1. monoclinic Zr$_2$LiS$_4$ in P2/m: DFT-PBEsol electrical resistivity at 300 K 62.2 μΩ·cm
2. TiNbGeC in P-6m2: DFT-r2SCAN electrical resistivity at 300 K 42.2 μΩ·cm
3. orthorhombic NbW$_2$Si$_6$ in C222: DFT-r2SCAN electrical resistivity at 300 K 35.8 μΩ·cm
4. YScCTe in P-3m1, on the lattice of YScCSe: DFT-PBEsol electrical resistivity at 300 K 31.3 μΩ·cm
5. orthorhombic RuPt$_3$ in Cmmm: DFT-PBEsol electrical resistivity at 300 K 15.5 μΩ·cm
6. cubic RhAl$_3$ in Pm-3n: DFT-r2SCAN electrical resistivity at 300 K 21.0 μΩ·cm
7. orthorhombic HfNb$_2$TaC$_4$ in Pmmm, constrained to the TiNb$_2$TaC$_4$ lattice: DFT-PBEsol electrical resistivity at 300 K 15.9 μΩ·cm
8. trigonal Sc$_3$Sb$_2$Se in P-3m1: DFT-r2SCAN electrical resistivity at 300 K 32.4 μΩ·cm